Simulation summary

Task: estimate the r2SCAN+rVV10 result for Bi2InMg2 (P4/mbm, No. 127).
Answer: Drude plasma frequency 5.11 eV, rms electron group velocity at EF 8.69 ×10⁵ m/s, ρ0λ product 18.6 ×10⁻¹⁶ Ω m², smallest intraband plasma frequency 3.26 eV, highest plasma frequency ωp in any direction 7.55 eV and resistivity–mean free path product along the best axis 9.95 ×10⁻¹⁶ Ω m²

Q: What does r²SCAN give for Cu2ZnSbS4 (I-42m)?
A: The Drude plasma frequency is 1.96 eV, the rms electron group velocity at EF is 2.69 ×10⁵ m/s, the ρ0λ product is 36.5 ×10⁻¹⁶ Ω m², the smallest intraband plasma frequency is 1.21 eV, the highest plasma frequency ωp in any direction is 2.24 eV and the resistivity–mean free path product along the best axis is 29.5 ×10⁻¹⁶ Ω m².